Simulation summary

According to r²SCAN+rVV10, non-crystalline Sn12.7Ga12.4In12.4O62.5 (remark: a learned potential made the glass) has an electronic dielectric constant of 4.16 and a static dielectric constant of 14.5.